Simulation summary

transition-state theory on HSE06-D3(BJ)//r2SCAN+rVV10 run on β-ZrF4(100) with one extra ZrF4 unit, ligand transfer F* + HBr → Br* + HF, which hands Br to the added Zr atom (originally bonded to 6 F), 1.54 nm² cell (remark: r2SCAN+rVV10 missed its lab check on barriers; the products lie above the transition state) finished: log10 of the rate per vacant site in s⁻¹ for barrier crossing from the gas phase, 1 Torr and 150 °C = 2.8, log10 of the rate per vacant site in s⁻¹ for barrier crossing from the gas phase, 1 Torr and 250 °C = 2.7, log10 of the rate per vacant site in s⁻¹ for barrier crossing from the gas phase, 1 Torr and 350 °C = 2.6, log10 of the rate coefficient in s⁻¹ for crossing the activation barrier from the adsorbed state, 150 °C = 8.1, log10 of the rate coefficient in s⁻¹ for crossing the activation barrier from the adsorbed state, 250 °C = 9.0, log10 of the rate coefficient in s⁻¹ for crossing the activation barrier from the adsorbed state, 350 °C = 9.6
r2SCAN run on ruthenium (space group P63/mmc), ordered P-for-Ru substitution (1 per 16 Ru sites), neutral Ru15P cell of symmetry Pm, in tension along [0001], other stresses relaxed (remark: run without spin, though a magnetic state lies lower at the highest stress; the cell distorts with no load, and only one orientation of that was followed) finished: transverse strain ε_⊥ orthogonal to [2-1-10] and the load under an applied tensile strain of 1% = -0.3 %, transverse strain ε_⊥ orthogonal to [2-1-10] and the load under an applied tensile strain of 2.5% = -0.6 %, transverse strain ε_⊥ orthogonal to [2-1-10] and the load under an applied tensile strain of 5% = -1.1 %, transverse strain ε_⊥ orthogonal to [2-1-10] and the load under an applied tensile strain of 7.5% = -1.4 %, transverse strain ε_⊥ orthogonal to [2-1-10] and the load under an applied tensile strain of 8.8% = -1.6 %, transverse strain ε_⊥ orthogonal to [2-1-10] and the load under an applied tensile strain of 10% = -1.8 %